Simulation summary

When a surface W atom (bonded to H, O and 10 W, and to S of the adsorbate; 1.1 Å below the adsorbate-free surface's top heavy atom) beside the adsorbed product of the step H2S → SH* + H* (H2S dissociates at a bond to H) on half-monolayer (2×1) phase of O in triply coordinated sites on W(110) (coverage 0.88 per nm²) is calculated with RPBE ΔSCF on r2SCAN+rVV10 geometries (remark: its lab check passed, but had no case like this; the product may have lower forms), the binding energy of the W 4f7/2 photoemission line (zero at the Fermi level, calibrated using one measured line) is 31.68 eV and the W 4f7/2 binding energy shift relative to the substrate peak is 0.29 eV.